Simulation summary

interstitial C at the Σ17 (1 -5 5)/(-7 -1 1) asymmetric grain boundary (61.9°) in fluorite CoSi2, rank 76 among 107 sites, lowest MLIP energy first, solute density 0.99 nm⁻² by r2SCAN + Landauer transport (remark: this method missed its lab check on pure metals' clean boundaries; may depend on the cell's size; may not be converged) -> added area-specific resistance vs. the undoped boundary 0.1 fΩ m², RA product 3.07 fΩ m², mean reflection coefficient for electrons arriving from the (1 -5 5) grain 71.1 %, mean reflection coefficient for electrons arriving from the (-7 -1 1) grain 70.8 %, conductance per area from the Landauer formula 0.2314 ×10¹⁵ S/m²
wurtzite-type Zn0.67Mg0.33O(0001) capacitor with N-terminated NbN(111) electrodes at zero bias, 8-cation-layer film, minority cations ordered in zigzag chains, NaCl-type NbN electrodes strained to the film's lattice, monodomain, sharp interfaces by PBEsol with a finer k-mesh on r2SCAN+rVV10 geometries (remark: the same calculation in HSE06 missed its lab check; an electrode reconstructed; a band edge is near the Fermi level in r2SCAN+rVV10, so carriers may spill into the film) -> electron injection barrier at the electrode from which the polarization points away -0.20 eV, n-type SBH (polarization into the interface) -0.03 eV, Φp (P pointing away from the interface) 1.83 eV, hole barrier height for polarization directed toward the interface 1.66 eV
a single Cu adatom at a close-packed step of Ta(110) by transition-state theory on RPBE with PBEsol's prefactor (remark: the same calculation in r2SCAN+rVV10 missed its lab check on barriers) -> ledge-diffusion hop rate per path along the step bottom at 25 °C 1.3e+07 s⁻¹, ledge-diffusion hop rate per path along the step bottom at 100 °C 1.5e+08 s⁻¹, ledge-diffusion hop rate per path along the step bottom at 250 °C 2.5e+09 s⁻¹, ledge-diffusion hop rate per path along the step bottom at 400 °C 1.2e+10 s⁻¹
H/Si(100)-(2×1) at 1 ML coverage (one H on each dimerized Si), band of the rock of CH3 bonded to C (mixed with the rock of CH2 bonded to two C; rock of CH2 bonded to C and Si; the 3rd highest in wavenumber of 3 such; one mode per cell) at the reacting site after the step Si-H* + Si(nPr)Cl3 → Si-Si(nPr)Cl2* + HCl, A_cell = 1.2 nm² by r2SCAN+rVV10 (remark: the product may have lower forms) -> proportion of the band due to the named motion 31 %
nonpolar orthorhombic Pbcn polymorph of HfO2 in which Sc occupies 3.12% of the metal positions and F occupies 1.56% of the anion positions, zero stress, one Hf31ScO63F special quasirandom structure (SQS) by r2SCAN+rVV10 -> mean qB(Sc) 2.15 e, mean qB(Hf) 2.74 e, mean qB(O) -1.37 e, mean qB(F) -0.82 e
near-interface oxygen vacancy in a-SiO2/a-InGaZnO4, layer: amorphous SiO2, distance from interface 1: 5.6 Å, bonded atoms: 2 Si, Fermi level: VBM of a-InGaZnO4, reference: O2 molecules by HISS (remark: one site in one model; not converged with the cell's size; not checked against measurements) -> formation energy, charge state +2 -2.45 eV, formation energy, charge state +1 1.52 eV
bare NiSi(010), in the setting Pnma, whose b is the shortest axis, O atom (bonded to C, and to Si of the surface; O-C 1.26 Å, O-surface Si 1.81 Å) of intact adsorbed Mo(CO)6, coverage 0.89 per nm² by r2SCAN on r2SCAN+rVV10 geometries (remark: the thin slab distorts; the surface is metastable, as it has a lower form; at best metastable, as a reacted form is lower; a bond of the surface opens) -> ground-state QTAIM charge of O -1.38 e, Bader charge of O with the core hole (hole charge included) -0.86 e, adsorbate Bader electron gain in the core-hole state (overstates charge transfer) 0.74
tetragonal SrTiO3(001) exposing a bare TiO2 surface plane, etch step CH3Cl(g) → CH3 (on 1 O) + Cl (on 1 Ti) (CH3Cl breaking its C-Cl bond), A = 1.21 nm² per surface cell by r2SCAN+rVV10 -> chlorine-carbon distance in the transition-state geometry, for the bond that breaks 2.34 Å, lower bound on the magnitude of the transition-state imaginary frequency 521 cm^-1